NbPt<sub>3</sub>Rh (Cmcm, #63), (001) facet, slab thickness = 5.8 Å / r2SCAN+SOC / density of states within about 0.2 eV of the Fermi level 0.890 states/eV per atom
Ag<sub>4</sub>Sr (I4/mmm, #139), (100) facet, slab thickness = 6.4 Å / r²SCAN (remark: doubtful) / density of states within about 0.2 eV of the Fermi level 0.369 states/eV per atom
Pd<sub>2</sub>PtZr (Cmcm, #63), (001) facet, slab thickness = 6.9 Å / r²SCAN / density of states within about 0.2 eV of the Fermi level 0.379 states/eV per atom
Mo<sub>4</sub>Ta<sub>5</sub> (I4/mmm, #139) / MS0 / density of states within about 0.2 eV of the Fermi level 0.677 states/eV per atom